When the reaction cyclo[C(CH2CH3)(O)CHCHCHCHCH]* → cyclo[C(CH2CH3)(O)CHCCHCHCH]* + H* on Ru(0001) is calculated with harmonic transition-state theory on RPBE//rev-vdW-DF2, the lg(k_fwd/s⁻¹) at 200 °C is 5.2, the lg(k_fwd/s⁻¹) at 300 °C is 6.6, the lg(k_fwd/s⁻¹) at 400 °C is 7.6 and the log₁₀(k_−1/s⁻¹), reverse step, per site with θ = 1 for each reacting adsorbate, T = 300 °C is 8.4.
We ran rev-vdW-DF2//r2SCAN+rVV10 on bis(2,4-dimethylpentadienyl)ruthenium adsorbed on amorphous HfO2 surface with an OH density of 6.7 nm⁻² (in-plane cell area 1.19 nm²) (remark: not checked against measurements; one patch of a glass that a learned potential made) and found that its molecular E_ads, negative for exothermic adsorption is -1.20 eV.
We ran DFT-HSE06 on Sn_i migration in sinoite (disilicon dinitride oxide) (path: the lowest for long-range travel along one line, charge 0) (remark: not checked against measurements) and found that its lowest principal value of the elastic dipole difference, saddle point minus orientation-averaged ground state (positive = expansive) is 0.2 eV, its middle principal value of the elastic dipole difference between the transition state and the orientational average of the ground state, positive for expansion is 5.5 eV and its highest principal value of the activation elastic dipole tensor (saddle point minus orientation-averaged ground state, positive for expansion) is 15.5 eV.
We ran ωB97X-D3(BJ) on the gas-phase reaction HfCpCl3 + B(OH)(OSiH3)2 → Hf(OB(OSiH3)2)CpCl2 + HCl (second reactant: a molecular model of boron's hydroxyl; surface modeled: silica) and found that its d(Hf–O) of the new bond in the first product is 1.94 Å, its Mayer's bond order for the new hafnium-oxygen bond in the first-listed product is 0.99, its Hirshfeld partial charge on the Hf atom of the first product is 0.65 e, its H-Cl distance (new bond, second product) is 1.28 Å and its Mayer bond order (MBO) of the newly formed H–Cl bond in the second product is 0.99.
When the reaction WF4* → WF3* + F* on W(110) is calculated with harmonic transition-state theory on rev-vdW-DF2 (remark: this method missed its lab check on barriers), the lg(k_fwd/s⁻¹) at 200 °C is 5.8, the lg(k_fwd/s⁻¹) at 300 °C is 7.1, the lg(k_fwd/s⁻¹) at 400 °C is 7.9, the log₁₀(k_−1/s⁻¹), reverse step, per site with θ = 1 for each reacting adsorbate, T = 300 °C is 4.7 and the log10 of the reaction probability per gas-surface collision at 300 °C is 0.0.
We ran r2SCAN + transition-state theory with r2SCAN vibrations on Al3Pt2 [No. 164] (Pt excess of 0.2 at.%) (remark: this method missed its lab check on diffusion in compounds; a lower path may exist) and found that its Arrhenius activation energy of the basal-plane mass-transport diffusion coefficient of complete formula units (not a tracer coefficient) at 300 °C is 2.22 eV, its common logarithm of the basal-plane net-transport diffusivity (not the tracer value) of whole formula units in cm²/s at 100 °C is -33.0, its common logarithm of the basal-plane net-transport diffusivity (not the tracer value) of whole formula units in cm²/s at 300 °C is -23.2, its common logarithm of the basal-plane net-transport diffusivity (not the tracer value) of whole formula units in cm²/s at 400 °C is -20.3, its D0 for net transport of whole formula units (not tracer), ⟂ c is 0.0002 cm²/s and its basal-plane activation volume for net diffusive transport of whole formula units (not tracer diffusion) is 0.89 atomic volumes.
When interstitial N in HfZrO4 [Pc] (polar orthorhombic phase, Hf and Zr in alternate (001) planes, charge -2, spin 1/2, about C1 symmetry) is calculated with PBEsol on HSE06 geometries (remark: this charge is never the stable one), the total net spin on hafnium atoms is 0.07 electrons, the total net spin on nitrogen atoms is 0.57 electrons, the total net spin on oxygen atoms is 0.35 electrons and the total net spin on zirconium atoms is 0.01 electrons.
When the reaction N-H* + SiMe3(NMe2) → N-SiMe3* + HNMe2 (first ligand exchange) on AlN(10-10) surface with every top-layer Al capped by one NH2 and every top-layer N capped by one H (in-plane supercell area 0.93 nm²) is calculated with r2SCAN+rVV10, the ZPE shift of the forward reaction barrier, from the adsorbed state is -0.10 eV, the zero-point vibrational energy (ZPVE) correction to the TS energy, relative to the separated reactants is -0.09 eV, the zero-point vibrational energy (ZPVE) correction to the adsorption energy of the reactant before it reacts is 0.01 eV and the zero-point correction to ΔE_rxn, from the separated reactants to the separated products is 0.04 eV.
We ran rev-vdW-DF2 on Mo((CH3)3CN)2(N(CH3)2)2 adsorbed on Mo(110) precovered with 9.1 H per nm² (slab cell with a surface area of 1.75 nm²) and found that its net QTAIM charge on the adsorbate is -1.44 e, its change in work function due to adsorption is -1.22 eV and its top harmonic vibrational frequency of the adsorbed species is 3070 cm⁻¹.
We ran HISS on a Si vacancy with added H near the interface of SiO2 on Si(001) (model 3) (distance from interface 1 into the Si: 3.4 Å) (remark: one site in one model; includes a wider rearrangement of the stack; not checked against measurements) and found that its energy released on binding a free H atom, with the defect in charge state -1 both before and after is 3.06 eV, its energy released on binding a free H atom, with the defect in charge state -2 both before and after is 2.94 eV and its Eb vs. free H atom (EF = EC of Si, positive if bound) is 3.06 eV.
When Bi substituting for Ga in β-gallium oxide (charge +2, on the Ga site with 6 O at 1.94 to 2.07 Å, atom: Ga with 6 O at 1.90 to 2.16 Å, 3.2 Å from the defect) is calculated with r2SCAN ΔSCF (remark: such values missed their lab check, which had only other elements), the ΔEB(Ga 2p) relative to the same site in the perfect lattice is 0.87 eV, the Ga 2p XPS chemical shift vs. the mean of all gallium sites in the defect-free crystal is 0.83 eV, the Ga 2p BE shift due to initial-state effects, relative to the same lattice site in the pristine bulk is 0.90 eV and the final-state contribution to the Ga 2p core-level shift relative to the same site in the perfect crystal is -0.03 eV.
We ran PBEsol on rescaled r2SCAN geometries on cleavage through a sheet of As on Si sites in the (111) plane of Si [Fd-3m] (1.95 As per nm² or 1 per 4 primitive cells of the plane, neutral cell, cut between atomic planes 2.36 Å apart) (remark: not checked against measurements; may depend on the slab's thickness; less certain, as the guest may lift the face's reconstruction) and found that its change in relaxed work of separation per As atom (bulk-to-surface segregation energy, negative if embrittling) is -0.93 eV, its relaxed (W_sep − W_sep,pure)/W_sep,pure is -10.3 % and its ideal work of separation to form two relaxed surfaces is 2.54 J m⁻².